Computed values

compound  space group  case  method  remark  result
trigonal HgZnS2  P3m1  pressure: 2 GPa  r²SCAN  -  theoretical energy gap 0.9 eV
cristobalite-type GeO2  P41212  -  PBE  doubtful  mean distance to the closest neighbouring atom 1.765 angstrom